Simulation summary

crystal, space group, functional, result
silver(II) sulphate (AgSO4), P-1, r²SCAN, elastic stiffness C11 52.3 GPa; elastic stiffness C12 15.5 GPa; elastic stiffness C13 37.7 GPa; elastic stiffness C22 50.2 GPa; elastic stiffness C23 27.0 GPa; elastic stiffness C33 63.6 GPa
Zr2NiAs, P2_1/m, r²SCAN, elastic stiffness C11 283 GPa; elastic stiffness C12 98.6 GPa; elastic stiffness C13 90.4 GPa; elastic stiffness C22 252 GPa; elastic stiffness C23 114 GPa; elastic stiffness C33 225 GPa
TiNi12Si3, P4/mmm, r²SCAN, elastic stiffness C11 329 GPa; elastic stiffness C12 184 GPa; elastic stiffness C13 187 GPa; elastic stiffness C33 325 GPa; elastic stiffness C44 149 GPa; elastic stiffness C66 143 GPa
Ba2VS3F2, Pnma, r²SCAN, elastic stiffness C44 22.8 GPa; elastic stiffness C55 22.2 GPa; elastic stiffness C66 29.3 GPa
CaMg2(PO4)2, P-3, r²SCAN, elastic stiffness C11 143 GPa; elastic stiffness C12 63.6 GPa; elastic stiffness C13 66.8 GPa; elastic stiffness C33 131 GPa; elastic stiffness C44 28.4 GPa; elastic stiffness C14 8.3 GPa
Ba2AuZrS5, Cmc2_1, r²SCAN+rVV10, elastic stiffness C11 113 GPa; elastic stiffness C12 32.4 GPa; elastic stiffness C13 40.2 GPa; elastic stiffness C22 50.8 GPa; elastic stiffness C23 40.8 GPa; elastic stiffness C33 83.9 GPa
Mn2RhPt, I4/mmm, r²SCAN, elastic stiffness C11 237 GPa; elastic stiffness C12 113 GPa; elastic stiffness C13 134 GPa; elastic stiffness C33 249 GPa; elastic stiffness C44 118 GPa; elastic stiffness C66 110 GPa
CaMg5In6, Immm, r²SCAN, elastic stiffness C44 20.4 GPa; elastic stiffness C55 23.9 GPa; elastic stiffness C66 18.7 GPa
double perovskite neodymium magnesium titanate, -, r²SCAN, elastic stiffness C44 118 GPa; elastic stiffness C55 104 GPa; elastic stiffness C66 86.8 GPa; elastic stiffness C15 1.9 GPa; elastic stiffness C25 -4.9 GPa; elastic stiffness C35 5.2 GPa
MgZnS2, Cm, r²SCAN, elastic stiffness C46 -1.1 GPa
ZrTi2Zn3, P4/mmm, r²SCAN, elastic stiffness C11 141 GPa; elastic stiffness C12 98.4 GPa; elastic stiffness C13 98.9 GPa; elastic stiffness C33 147 GPa; elastic stiffness C44 95.1 GPa; elastic stiffness C66 99.9 GPa
CaNiIn, C2/m, r²SCAN, elastic stiffness C44 38.0 GPa; elastic stiffness C55 23.3 GPa; elastic stiffness C66 46.3 GPa; elastic stiffness C15 9.1 GPa; elastic stiffness C25 8.3 GPa; elastic stiffness C35 -9.8 GPa
PdC10N2H10Cl6, P-1, r²SCAN+rVV10, elastic stiffness C45 0.8 GPa; elastic stiffness C46 1.1 GPa; elastic stiffness C56 -0.3 GPa
Ag2Pd14Te9, I4/m, r²SCAN, elastic stiffness C11 152 GPa; elastic stiffness C12 84.5 GPa; elastic stiffness C13 80.7 GPa; elastic stiffness C33 139 GPa; elastic stiffness C44 38.2 GPa; elastic stiffness C66 33.3 GPa
Ca6N3H2Br, P-3m1, r²SCAN, elastic stiffness C11 139 GPa; elastic stiffness C12 36.0 GPa; elastic stiffness C13 22.6 GPa; elastic stiffness C33 86.1 GPa; elastic stiffness C44 31.6 GPa; elastic stiffness C14 3.2 GPa
Pd2Ag2Zn, I4/mmm, r²SCAN, elastic stiffness C11 189 GPa; elastic stiffness C12 91.4 GPa; elastic stiffness C13 122 GPa; elastic stiffness C33 156 GPa; elastic stiffness C44 67.8 GPa; elastic stiffness C66 48.1 GPa